Computed values

(111) cleavage with Bi replacing Cu atoms at the fracture plane in Cu (space group Fm-3m, No. 225) (1 Bi per 3 primitive in-plane unit cells (planar density 6.03 × 10¹⁴ cm⁻²), electrically neutral cell, fracture plane between layers initially 2.06 Å apart) was studied in r2SCAN (remark: not checked against measurements; the guests by themselves already part the crystal), where its relaxed work of separation (both faces together) equals 1.005 J/m².
Platinum incorporated on the gallium sublattice in zinc blende GaAs (space group F-43m, No. 216) (charge -2, spin 1/2, about Cs symmetry, nucleus: Ga with 4 As at 2.44 to 2.48 Å, 4.02 Å from the atom with the most spin, mean of 2 alike) was studied in r2SCAN on HSE06 geometries (remark: the isotropic part lacks core polarization; in a test radical the isotropic part was over 25% off the all-electron value), where its isotropic ⁶⁹Ga hyperfine coupling a equals 44.9 MHz and its axial ⁶⁹Ga hyperfine coupling b (A∥ = a + 2b) equals 3.42 MHz.
the aqueous cleavage of the Si-N bond of Si(NH2)3-N(SiH3)2 (a cluster model of silicon nitride) by water (helped by acetic acid) (3 further explicit waters, etchant at 1 mol/L, associative path) was studied in LC-ωPBE-D3(BJ)/SMD//B3LYP-D4 (remark: this method missed its lab check; the change with temperature is unreliable; probably overstates the barrier, as another protonated group would leave first; ωB97M-V's Si-N barriers are far below those from measured etch rates), where its log10 of the Eyring rate per bond in s⁻¹ (80 °C, 1 mol/L of etchant) equals 3.7.
Zn interstitial in a-La₂Si₂O₇ (for q = +1, averaged over cells with only the lowest-energy site of each counted) was studied in r2SCAN (remark: a learned potential made the glass; charge or spin leaves the guest in some cells), where its Bader charge of Zn equals 1.05 e and its net spin moment equals 1 μB.
Within ωB97M-V//ωB97X-D3(BJ), the gas-phase dissociation Co(vtms)(CO)2(NO)⁻ → Co(vtms)(CO)2 + NO⁻ (vtms: vinyltrimethylsilane) (remark: not checked against measurements; spin-contaminated) is found to have a dissociation energy at 0 K of 2.05 eV.
An N atom (in H3N2; bonded to H and N, and to 2 Ta of the surface) of the adsorbed product of the step N2H4 → NHNH2* + H* (N2H4 dissociates at a bond to H) on bare Ta(110) (coverage 0.81 per nm²) was studied in r2SCAN ΔSCF on r2SCAN+rVV10 geometries (remark: not checked against measurements; the product may have lower forms), where its core-level N 1s binding-energy shift (relative to N bonded to 2 H and N in gaseous N2H4, after adding the adsorbate-free surface's work function) equals -1.85 eV, its initial-state part of the N 1s shift (relative to N bonded to 2 H and N in gaseous N2H4, after adding the adsorbate-free surface's work function) equals 2.10 eV and its final-state (screening) part of the N 1s shift (relative to N bonded to 2 H and N in gaseous N2H4, after adding the adsorbate-free surface's work function) equals -3.95 eV.
Within DD-PBE0 on HSE06 geometries, Al on Si's site next to F on O's site in ZrSiO4 (space group I41/amd) (charge -1, spin 1/2, about Cs symmetry, nucleus: Zr with 7 O at 2.16 to 2.34 Å and 1 F at 2.25 Å, with the most spin) (remark: hardly checked against measurements for such a metal; the orbital term is left out, and may be large; the isotropic part lacks core polarization) is found to have an axial ⁹¹Zr hyperfine coupling b (A∥ = a + 2b) of 27.9 MHz.
(0001)-oriented wurtzite AlN between short-circuited titanium-terminated TiN(111) electrodes (8 cation planes thick, rock-salt TiN strained to fit the film, abrupt single-domain model, with 2/3 N added for each outermost cation at its top interface, polarized toward the top interface, planes counted from the interface that the polarization points away from) was studied in r2SCAN+rVV10 (remark: not checked against measurements), where its density of states at the Fermi level in cation plane 7 equals 0.00072 per eV per cation and its density of states at the Fermi level in cation plane 8 equals 0.0072 per eV per cation.
Within r2SCAN on r2SCAN+rVV10 geometries, a C atom (in a molecule with no bond to the surface; bonded to 3 H and O; one of 3 alike) of intact adsorbed Si(nPr)(OMe)3 on (101)-oriented α-cristobalite SiO₂ with surface concentrations of 2.4 × 10¹⁴ OSi(CH3)3/cm² and 2.4 × 10¹⁴ OH/cm² (surface concentration Γ = 0.61 nm⁻²) (remark: one of several forms of this termination) is found to have a Bader charge of C (ground state) of 0.51 e, a Bader charge of C (with the core hole, counting its charge) of -0.61 e, an adsorbate's gain of Bader electrons with the core hole (which overstates the charge transfer) of 0.08 and a range of the initial-state C 1s shifts over the like atoms (highest less lowest) of 0.49 eV.
Within r2SCAN, In-site Fe in the core of the 30° In-core Shockley partial in InP (space group F-43m, No. 216) (Burgers vector 1/6⟨112⟩, line along ⟨110⟩, glide plane (111), core structure: glide set, with its core atoms paired along the line, one defect per 16.7 Å of line) (remark: this method missed its lab check in Si) is found to have a binding energy to the dislocation (positive if they attract, charge 0) of 0.26 eV.
the reaction Ru(Me-amd)2(CO)2* → Ru(CH3NC(CH3)NCH2)(Me-amd)(CO)2* + H* on Ru(10-15) precovered with 11.8 H per nm² (1.69 nm² cell, Me-amd: N,N'-dimethylacetamidinate) was studied in rev-vdW-DF2, where its C-H distance in the transition state (breaking bond) equals 1.52 Å, its magnitude of the transition state's imaginary frequency (rigid slab) equals 894 cm-1, its net Bader charge on the adsorbate in the transition state equals -1.01 e and its zero-point correction to the forward barrier equals -0.18 eV.
Within transition-state theory on PBEsol with r2SCAN+rVV10's prefactor, a single Sn adatom at a close-packed step on the W(110) surface (remark: the same calculation in r2SCAN+rVV10 missed its lab check on barriers) is found to have a rate per path of hopping on the terrace (25 °C) of 31000 s⁻¹, a rate per path of hopping on the terrace (100 °C) of 1.2e+06 s⁻¹, a rate per path of hopping on the terrace (250 °C) of 7.3e+07 s⁻¹ and a rate per path of hopping on the terrace (400 °C) of 7.3e+08 s⁻¹.
The scandium-scandium pair (Sc_Hf–Sc_Hf) in ordered Hf₀.₅Zr₀.₅O₂ (space group Pc, No. 7) (polar orthorhombic phase, Hf and Zr in alternate (001) planes, charge -1, spin 1/2, about C1 symmetry, nucleus: Hf with 7 O at 2.03 to 2.28 Å, 4.67 Å from the atom with the most spin) was studied in DD-PBE0 on HSE06 geometries (remark: this charge is never the stable one), where its net spin on the atom (in its Voronoi cell) equals 0.001 electrons.
Within HSE06, interstitial O near the interface of amorphous HfO2 on amorphous InGaZnO4 (5.5 Å into the amorphous HfO2 from interface 2, bonded to 2 Hf + 1 O at charge +2, bonded to 3 Hf at charge -2) (remark: one site in one model; its depth differs with its charge) is found to have a net spin moment (charge state +1) of 1 μB, a length of the O atom's shortest bond, to O (charge state +1) of 1.312 Å, an intrinsic atomic orbital (IAO) charge of the O atom (charge state +1) of -0.17 e and a largest Hirshfeld spin of one atom, on O (charge state +1) of 0.51 μB.
the reaction AlH3(N(CH3)3)* → AlH3* + N(CH3)3* on Al-terminated Al3Ta(110) precovered with 5.7 I per nm² (1.4 nm² surface supercell) was studied in r2SCAN+rVV10//rev-vdW-DF2 (remark: the same calculation in rev-vdW-DF2 missed its lab check on clean surfaces' barriers; the surface itself rearranges; the layer rearranges into a higher form than its reference, and a lower one may exist; only an estimate, as no saddle converged; it binds differently on the clean surface), where its energy of the transition state less that on the clean surface, both relative to the gas equals 0.66 eV.
Within r2SCAN+rVV10, a (110) superlattice composed of the perovskites CaTiO₃ and CaHfO₃ ((m, n) = (1, 1) cation layers, stress σ = 0, space group P21/c) (remark: not checked against measurements) is found to have a largest displacement of O from its ideal site of 0.59 Å.
Within DD-PBE0 on HSE06 geometries, the lanthanum-tungsten pair (La_Hf–W_Hf) in baddeleyite-type HfO₂ (charge -2, spin 3/2, about C1 symmetry, nucleus: O with 3 Hf at 2.03 to 2.13 Å, 2.86 Å from the atom with the most spin) is found to have an isotropic ¹⁷O hyperfine coupling a of -7.50 MHz, an axial ¹⁷O hyperfine coupling b (A∥ = a + 2b) of -1.35 MHz, a quadrupole coupling eQVzz/h of ¹⁷O of 2.39 MHz and a net spin on the atom (in its Voronoi cell) of 0.039 electrons.
Os impurity in ZrB₂ (space group P6/mmm, No. 191) (chemical-potential range limited by precipitation of the pure elements or by vacancies forming spontaneously, without other compounds as competing phases) was studied in RPBE on r2SCAN geometries (remark: the same calculation in r2SCAN missed its lab check; may not be converged with the cell's size; this route is in doubt), where its equilibrium activation energy of diffusion by Zr vacancies, from its most stable site (Zr-rich) equals 9.46 eV and its equilibrium activation energy of diffusion by Zr vacancies, from its most stable site (B-rich) equals 6.27 eV.
Within DD-PBE0, V_O defect in amorphous In-Ga-Zn oxide, In/Ga/Zn = 3/2/1 (sample #6, 174 atoms) (remark: a learned potential made the glass; not checked against measurements) is found to have a transition level below conduction band (+2/0, between each charge's most stable site) of -0.13 eV.
Within r2SCAN, a Ga atom (bonded to 4 O; 3.44 Å from the defect) at an O vacancy (charge +2; the missing O was bonded to 2 In and 1 Zn; nearest metals Zn at 2.4 Å, Zn at 2.6 Å, In at 2.7 Å, In at 3.0 Å and In at 3.1 Å) in a-InGaZnO (In:Ga:Zn = 2:1:3) (remark: such values missed their lab check; a learned potential made the glass) is found to have a quadrupole coupling C_Q of ⁷¹Ga of 20.6 MHz and a field-gradient asymmetry η of 0.57.
Within ωB97M-V//ωB97X-D3(BJ), the gas-phase addition MoO2Cl2 + SiCl(CH3)3 → MoO(Si(CH3)3(O))Cl3 (remark: not checked against measurements) is found to have an activation enthalpy at 298 K (from separated reactants, singlet path) of 85.9 kJ/mol.
a free-standing (110) film of 4 cation layers cut from α-PbO2-type (Pbcn) SnO2 (indexed on a 4.7 × 5.7 × 5.2 Å cell, with 2 HF taken up on each face per 39 Å² cell) was studied in one-shot HSE06 on r2SCAN+rVV10 orbitals and geometries (remark: not checked against measurements; sensitive to the arrangement of H; the k-mesh can miss a band edge), where its electron affinity (from the bulk band edge, mean of both faces) equals 6.61 eV.
As-site-doped BAs (F-43m) with 5.7×10²⁰ S atoms per cm³ (1.56% of that sublattice) (periodic neutral impurities, r2SCAN lattice of the undoped host, spin-orbit coupling neglected) was studied in TASK on r2SCAN geometries (remark: not checked against measurements), where its Fermi level above the conduction band edge equals 0.185 eV.
A Zn atom (with a share of the trapped electrons; neighbours O at 1.97, 2.11 and 2.30 Å; nearest metal Ga at 2.44 Å; 2.33 Å from the defect) at interstitial H (charge -1; as a hydroxyl; nearest metals Zn at 2.2 Å, Zn at 2.3 Å, Ga at 2.4 Å, Ga at 2.5 Å and Zn at 2.6 Å) in amorphous Ga-Zn oxide (Ga:Zn = 1:1) was studied in HSE06 ΔSCF on r2SCAN geometries (remark: not checked against measurements; a learned potential made the glass; metals trap two of the electrons; includes a lasting rearrangement of the glass; without the cell's charged background, about 0.2 eV higher per unit of positive charge), where its core-level Zn 2p binding-energy shift (relative to its element's mean in the defect-free film) equals 0.65 eV.
cubic SrTiO3 (Pm-3m) with Y on 3.7% of the Sr sites (6.2×10²⁰ cm⁻³) (periodic array of neutral dopants, at the undoped r2SCAN lattice, no spin-orbit coupling) was studied in LAK on r2SCAN geometries (remark: not checked against measurements; forms that distort the whole host were lower), where its shift of the valence band edge on doping (aligned at the host's cores) equals -0.024 eV, its spectral weight kept by the valence band edge equals 99 %, its share of the valence band edge on Y equals 0.1 %, its shift of the conduction band edge on doping (aligned at the host's cores) equals 0.039 eV, its spectral weight kept by the conduction band edge equals 100 % and its share of the conduction band edge on Y equals 0.2 %.
Within rev-vdW-DF2 with HSE06 band edges, nitrogen at an interstitial site in ordered Mg₀.₇₅Cd₀.₂₅Te (space group P-43m, No. 215) (chemically ordered alloy, elemental reservoirs (Δμ_i = 0 for all species)) (remark: a lower state may be missing; not checked against measurements) is found to have a formation energy with Fermi level in mid gap of 2.44 eV and a most stable charge with Fermi level in mid gap of -1 e.
Within HSE06 on r2SCAN geometries, an O atom (bonded to 1 In, 1 Ga and 1 Zn; 3.34 Å from the defect) at an O vacancy holding one H (charge -1; as H on metal; the missing O was bonded to 1 In and 2 Ga; nearest metals Ga at 1.7 Å, In at 1.8 Å, Ga at 2.1 Å, Ga at 3.0 Å and Ga at 3.5 Å) in a-InGaZnO (In:Ga:Zn = 2:3:1) (remark: such values missed their lab check; a learned potential made the glass; the structure isn't a minimum in HSE06; metals trap two of the electrons, and in HSE06 such forms are almost never as stable as charge +1; includes a lasting rearrangement of the glass) is found to have a quadrupole coupling C_Q of ¹⁷O of 4.90 MHz.
vacancy-compensated Ag-doped Pca2₁ HfO₂, Ag on 6.25% of cation sites and vacancies on 4.69% of O sites (fully relaxed (zero stress), one Hf₃₀Ag₂O₆₁ SQS realization, single ferroelectric domain, Voigt axes 1 ∥ long lattice vector and 3 ∥ P counted from fluorite) was studied in PBEsol (remark: not checked against measurements), where its elastic constant C44 equals 65 GPa, its elastic constant C55 equals 65 GPa and its elastic constant C66 equals 90 GPa.
Within r2SCAN+rVV10//rev-vdW-DF2, the decomposition of MoO₂Br₂* to MoOBr₂* + O* over silicon-terminated tetragonal MoSi₂(112) with preadsorbed molybdenum (19.4 atoms/nm²) (1.24 nm² surface supercell) (remark: the same calculation in rev-vdW-DF2 missed its lab check on clean surfaces' barriers; the barrier may be far too high, as the path may not begin at the reactant's lowest pose; the clean surface's value is doubtful) is found to have an energy of the transition state less that on the clean surface, both relative to the gas of -3.85 eV.
Within PBE0-D3(BJ)//ωB97X-D3(BJ), the gas-phase dissociative ionization e⁻ + VCl3(NEt2) → VCl3 + NEt2⁺ (rearranged) + 2 e⁻ (remark: not checked against measurements) is found to have a thermochemical threshold energy at 0 K of 7.84 eV.
Within r2SCAN+rVV10, NF₃ adsorbed on a freestanding MoS₂ monolayer with one S vacancy per 16 top-layer S sites (associative (non-dissociative) adsorption at 0.72 nm⁻²) (remark: at best metastable, as a reacted form is lower in r2SCAN+rVV10) is found to have a shortest nonbonded distance from adsorbate F to surface S of 3.32 Å and a largest change in F-N bond length on adsorption of 0.002 Å.
Within harmonic transition-state theory on optB88-vdW//rev-vdW-DF2, the reaction CoH(PF3)* → CoH* + PF3* on Co/Si-terminated CoSi2(110) (remark: the same calculation in rev-vdW-DF2 missed its lab check on barriers) is found to have a log10 of the forward rate constant in s⁻¹ (200 °C) of 8.1, a log10 of the forward rate constant in s⁻¹ (300 °C) of 8.9, a log10 of the forward rate constant in s⁻¹ (400 °C) of 9.5 and a log10 of the backward rate constant in s⁻¹ (300 °C, per site at unit coverages) of 2.0.